Calculated properties

## ordered Sr0.5Ca0.5WO4 in I-4, tetragonal
B3LYP results
remark: doubtful: it includes the strain energy of another functional's geometry
energy of mixing ΔE_mix (reference states: SrWO4 and CaWO4, both in space group I41/a): 7.871 meV per atom